| crystal | case | method | remark | result |
|---|---|---|---|---|
| 4L GaS (AbbA/BaaB/AbbA/BaaB) | stacking sequence read from the bottom up, capital letters denote anions | rev-vdW-DF2 | not checked against measurements | site-averaged electrostatic potential difference φ_2 − φ_1 (layers indexed bottom to top) 7.9 mV; site-averaged electrostatic potential difference φ_3 − φ_2 (layers indexed bottom to top) 0.0 mV; site-averaged electrostatic potential difference φ_4 − φ_3 (layers indexed bottom to top) -7.9 mV |
| a 6-layer stack of MoS2 in AbA BcB CaC BcB CaC AbA stacking | sites lettered from the bottom, anions in capitals | r²SCAN+rVV10 | not checked against measurements | site-averaged electrostatic potential difference φ_2 − φ_1 (layers indexed bottom to top) -46.8 mV; net electron transfer from layer 1 to the overlying layer 2 1.67 ×10¹² cm⁻²; site-averaged electrostatic potential difference φ_3 − φ_2 (layers indexed bottom to top) -54.7 mV; net electron transfer from layer 2 to the overlying layer 3 1.77 ×10¹² cm⁻²; site-averaged electrostatic potential difference φ_4 − φ_3 (layers indexed bottom to top) 54.2 mV; net electron transfer from layer 3 to the overlying layer 4 -1.80 ×10¹² cm⁻² |
| multilayer MoSe2 (layers: 5, stacking: AbA BcB AbA CaC AbA) | stacking sequence read from the bottom up, capital letters denote anions | rev-vdW-DF2 | not checked against measurements | site-averaged electrostatic potential difference φ_2 − φ_1 (layers indexed bottom to top) -40.8 mV; site-averaged electrostatic potential difference φ_3 − φ_2 (layers indexed bottom to top) 52.1 mV; site-averaged electrostatic potential difference φ_4 − φ_3 (layers indexed bottom to top) 52.8 mV; site-averaged electrostatic potential difference φ_5 − φ_4 (layers indexed bottom to top) -61.4 mV |